| crystal | space group | theory | atomic volume [Å3/atom] |
|---|---|---|---|
| tetragonal HfZrZnGa | I-4m2, #119 | PET-OMAD-S (machine-learned potential) | 17.7 |